Calculated properties

At the r²SCAN-D4/SMD//B3LYP-D4 level, the aqueous cleavage of the Si-N bond of Si(SiH3)2(NH2)-NHSiH3 (a cluster model of silicon-rich nitride) by acid hydrolysis with H3O⁺ (3 further explicit waters, etchant at 1 mol/L, associative path) (remark: this method missed its lab check) shows a Gibbs energy of the reactant complex relative to the separated reactants (25 °C) of -6.4 kJ/mol, a Gibbs energy of the first transition state relative to the separated reactants (Si-O forms and H transfer, 25 °C) of 4.9 kJ/mol, a Gibbs energy of the first intermediate relative to the separated reactants (adduct, 25 °C) of 4.9 kJ/mol, a Gibbs energy of the second transition state relative to the separated reactants (2 H transfers, 25 °C) of 12.6 kJ/mol, a Gibbs energy of the second intermediate relative to the separated reactants (adduct, 25 °C) of -29.1 kJ/mol and a Gibbs energy of the product complex relative to the separated reactants (25 °C) of -30.2 kJ/mol.
According to HSE06+D3(BJ)//r²SCAN+rVV10, Ru_4 on ML 1T-PtSe₂ (unreacted with the surface) (remark: the same calculation in r2SCAN+rVV10 missed its lab check; rests on an intact structure that is metastable against reacting with the surface) has an energy of the heaped or upright form less the flat-lying form of -0.16 eV.
At the B2GP-PLYP-D3(BJ)//ωB97X-D3(BJ) level, gaseous Cu(nacnac)(NH3) (name: ammine(N,N'-dimethyl-2,4-pentanediiminato)copper) (remark: not checked against measurements; spin-contaminated) shows a vertical ionization energy of 6.25 eV and an adiabatic ionization energy of 6.14 eV.
According to r²SCAN+rVV10, a Cl atom (in Cl2Si; bonded to Si) of reacted Si2Cl6 (split into ClSi (on W), Cl2Si (on W) and 3 × Cl (on W)) on clean W(110) surface (coverage 0.88 per nm²) (remark: other products may be lower) has a bond length Cl-Si of 2.07 Å and a height above the adsorbate-free surface's top heavy atom of 3.8 Å.